Crystal & Case & Theory & Remark & Result \\
\hline
Si3N4 (amorphous, surface NH2: 4.3 nm⁻², surface NH: 4.3 nm⁻²) & etch step (*N)2(*NH)SiF + HF(g) → (*N)(*NH)SiF2 + *NH (HF breaking the Si-N back bond (to *N)), Si center, neighbors before reaction F (1.61 Å), N (1.70 Å), N (1.78 Å) and N (1.82 Å), scission of the 1.78 Å bond, 1.16 nm² cell & HSE06-D3(BJ)//r2SCAN+rVV10 & r2SCAN+rVV10 missed its lab check on barriers; a higher saddle may lie on the way; its edge-sharing tetrahedra may be unusually reactive; one patch of a glass that a learned potential made; one site of one small amorphous model; the surface is metastable, as it has a lower form & saddle-point energy relative to the separated-reactant asymptote 0.81 eV; activation energy of the reverse reaction 2.13 eV \\
CH2-bridged OSG (SiCOH) with CH2 at 25% of the bridging sites (modeled as Si32C16O48H32) & reaction Si-C + CH3OH → Si-OCH3 + H-C of one molecule with one Si-C bond, one bond selected for low E_product, r = 1.84 Å, θ(Si–C–X) = 106°/111°/117°, nearest neighbors of attacked Si: 3 O and 1 C, of leaving C: 2 H and 2 Si & rev-vdW-DF2 on r2SCAN+rVV10 geometries & barely checked against measurements; the glass is a bond-switching model; probably about 0.2 eV too low, to judge by coupled cluster on molecules & barrier height ΔE‡ relative to the infinitely separated molecule and glass 1.63 eV; barrier height from the molecule's lowest-energy configuration adjacent to the bond 2.27 eV \\
amorphous SiOCN with 11% H (modelled as Si40O40N18C10H14) & reaction Si-C + H2S → Si-SH + H-C of one molecule with one Si-C bond, at one 1.86 Å bond picked as typical, with the attacked Si bonded to 2 O, 1 N and 1 C, and the leaving C to 2 H and 2 Si at angles of 109°, 110° and 112° to the bond & r2SCAN on r2SCAN+rVV10 geometries & barely checked against measurements; the glass is a bond-switching model; probably about 0.2 eV too low, to judge by coupled cluster on molecules & barrier height ΔE‡ relative to the infinitely separated molecule and glass 2.91 eV; barrier height from the molecule's lowest-energy configuration adjacent to the bond 3.22 eV \\
amorphous SiO2 (low density) & reaction Si-O + HCl → Si-Cl + H-O of one molecule with one Si-O bond, single site chosen for a low-energy product: bond length 1.64 Å, Si under attack with 4 O neighbors, departing O with 2 Si neighbors and a bond angle of 134° & rev-vdW-DF2 on r2SCAN+rVV10 geometries & barely checked against measurements; the glass is a bond-switching model; probably about 0.2 eV too low, to judge by coupled cluster on molecules & barrier height ΔE‡ relative to the infinitely separated molecule and glass 0.99 eV; barrier height from the molecule's lowest-energy configuration adjacent to the bond 1.26 eV \\